{"formula": "tetragonal MnPt9Sn2", "sg": "P4/mmm", "xc": "r²SCAN", "absolute local spin moment on Mn including SOC [Bohr magnetons]": 4.16, "net spin moment with SOC [μB per formula unit]": 5.00}
{"formula": "KYGeSe3", "sg": "P21/m", "xc": "r2SCAN+rVV10", "ΔH_f [eV atom⁻¹]": -1.42}
{"formula": "tetragonal BaAu2GaSi", "sg": "P4/nmm", "xc": "r²SCAN", "modulus of elasticity in shear [GPa]": 33.6, "elastic modulus [GPa]": 88.3, "Poisson's ratio ν": 0.31, "ρ [g/cm3]": 9.53, "inverse volume compressibility [GPa]": 79.3, "universal anisotropy factor A_U": 0.53}
{"formula": "orthorhombic Ba2Pd2Pt", "sg": "Immm", "xc": "r²SCAN", "C11 [GPa]": 118, "C12 [GPa]": 59.7, "C13 [GPa]": 36.8, "C22 [GPa]": 106, "C23 [GPa]": 39.2, "C33 [GPa]": 91.4}